[DD-r²SCAN] polar orthorhombic hafnia [Pca2_1], W(Hf) center, M_tot = 1 μ_B at q = -3, M_tot = 0 μ_B at q = -4 (remark: such barriers missed their lab check, and real ones can be far lower): classical capture barrier from the configuration-coordinate curves (electron capture at charge -3) = 0.01 eV, Marcus capture barrier (electron capture at charge -3) = 0.01 eV